Computed values

r²SCAN predicts that W in place of Ru at the Σ = 7 (321) symmetric tilt grain boundary (tilt axis [-111]) in CsCl-type RuAl (substituting for Ru 2.7 Å from the boundary plane, one solute atom per 1.00 nm²) (remark: not checked against measurements) has an E_seg relative to a substitutional site in bulk RuAl (negative if bound) of -0.33 eV.